First-principles data

- amorphous InGaZnO₄ (a-InGaZnO₄), Ga atom (bonded to 4 O; 3.11 Å from the defect) at interstitial H (charge -1; as H on metal; nearest metals Ga at 1.6 Å, Zn at 1.8 Å, Zn at 2.9 Å, Ga at 3.1 Å and Zn at 3.5 Å): r²SCAN (remark: not checked against measurements; a learned potential made the glass; usually not the lowest form at this charge; includes a lasting rearrangement of the glass; without the cell's charged background, about 0.2 eV higher per unit of positive charge; with the core hole its sign may differ) initial-state chemical shift of the Ga 1s binding energy from its mean in the defect-free film -0.29 eV, initial-state Ga 1s core-level shift (CLS) from the same atom's binding energy in the pristine structure -0.20 eV